Computed values

When hexagonal AlCu (space group No. 191) (-1.2% uniaxial deformation along [1-100]) is calculated with EAM (force field), the energy relative to the unstrained structure is 0.656 meV atom⁻¹ and the σ (uniaxial, tension positive) is -1.211 GPa. When triclinic MgZnGeSeS₃ (space group No. 1) is calculated with evGW0@PBEsol, the calculated band gap is 3.50 eV.